{"formula": "ZnCdC₂O₆", "sg": "R-3", "xc": "r²SCAN+D3(BJ)-ATM", "min. optical phonon freq. at Γ (imag. as negative) [cm^-1]": 122.8, "mean electronic dielectric constant ε∞": 3.195, "n_avg (long-wavelength limit, mean over directions)": 1.788, "double refraction (ne − no)": -0.224}